Computed values

1. zincblende gallium phosphide [F-43m, cubic]: LAK harmonic average of the effective mass of holes over crystal directions 0.249 mₑ; vs experiment: hole mass = 0.67 m_e (sphalerite)